Simulation summary

| compound | symmetry | system | functional | remark | Fermi contact term for ⁶⁹Ga [MHz] | b(⁶⁹Ga) (axial hf term, A∥ = a + 2b) [MHz] |
|---|---|---|---|---|---|---|
| beta-Ga₂O₃ | C2/m | Tc substitutional on Ga, charge +1, spin 3/2, on the Ga site with 6 O at a mean 2.00 Å, about Cs symmetry, nucleus: Ga with 6 O at 1.92 to 2.13 Å, 3.1 Å from the atom with the most spin, mean of 2 alike | HSE06 | the isotropic part lacks core polarization | 34.8 | 1.27 |
| wurtzite GaN | - | Mn_Ga–B_Ga complex, charge -1, spin 5/2, about C1 symmetry, nucleus: Ga with 4 N at 1.91 to 1.96 Å, 3.17 Å from the atom with the most spin, mean of 2 alike | DD-PBE0 on HSE06 geometries | the isotropic part lacks core polarization | 8.81 | 0.63 |